Compound & System & Theory & Remark & Result \\
\hline
amorphous SiO$_2$ with an OH coverage of 4.1 nm⁻² & etch step (*O)3SiF + HF(g) + H2O(g) → (*O)2SiF2 + *OH + H2O(g) (HF breaking the Si-O back bond, with H2O as the proton's relay), one Si at the site coordinated before the step to F at 1.59 Å and O at 1.60, 1.62 and 1.63 Å, 1.45 nm² simulation cell & r2SCAN+rVV10 & one patch of a glass that a learned potential made; one site of one small amorphous model; the reference surface relaxed to a lower form; the surface is metastable, as it has a lower form & zero-point vibrational energy correction to the barrier from the adsorbed state -0.04 eV; zero-point energy correction to the transition-state energy, relative to the separated reactants 0.14 eV; zero-point correction to the co-adsorption energy of both molecules before reaction 0.18 eV; change in zero-point energy from the separated reactants to the separated products 0.09 eV \\
Si(100)-(2×1) surface with every surface dimer terminated by one H per atom & etch step (*Si)SiCl3 + Cl(g) → *Si• + SiCl4(g) (Cl• breaking the last Si-Si back bond; once the site has reacted with 2 HCl), 1.18 nm² supercell & r2SCAN+rVV10 & its electronic state is in doubt; the saddle covers only a later part of the step & zero-point energy (ZPE) contribution to the barrier height, relative to the path's starting point -0.01 eV \\
otherwise H-terminated Si(110) & reaction AsH3(g) → AsH2* + H* (dissociative adsorption; AsH2 goes to the Si atom and H to the Ge atom) at two bonded surface atoms (bare Si and bare Ge), 1.25 nm² supercell & r2SCAN+rVV10 & - & zero-point correction to E$_a$ from the adsorbed state -0.10 eV; zero-point energy correction to the transition-state energy relative to the separated reactants -0.02 eV; ΔE$_{ZPE}$ of adsorption, prior to reaction 0.08 eV; difference in zero-point energy between the product and the separated reactants (product minus reactants) 0.07 eV \\